Compound & Case & Method & Remark & Smallest-magnitude principal component of the indium-115 hyperfine interaction [MHz] & Indium-115 hyperfine tensor eigenvalue with the second-largest absolute value [MHz] & ¹¹⁵In HFC tensor principal value of greatest magnitude [MHz] \\
\hline
bixbyite diindium trioxide & vanadium substitutional on indium, charge 0, spin 1, on the In site with 6 O at a mean 2.19 Å, about C2 symmetry, nucleus: In with 6 O at 2.14 to 2.23 Å, 3.33 Å from the atom with the most spin, mean of 2 alike & HSE06 & rough, as it's sensitive to the k-mesh; the isotropic part lacks core polarization & 58.4 & 58.5 & 62.1 \\